Q: What does r2SCAN molecular dynamics give for the Si primary knock-on atom (PKA) in Si (space group Fd-3m) (PKA coordinated by 4 Si, 144-atom supercell, 0 K, recoil direction [1 0.28 0.54], 26° from the direction to a bonded neighbor, impact parameter 1.0 Å with the Si atom 2.1 Å ahead, single trajectory, PKA energy 20.6 eV) (remark: from the last frame, without relaxing)?
A: The residual Si vacancy count is 1, the final N_int + N_off-site + N_antisite is 1, the N_repl (same-species replacements) is 0.00 and the distance between the initial and final positions of the primary knock-on atom (PKA) is 0.3 Å.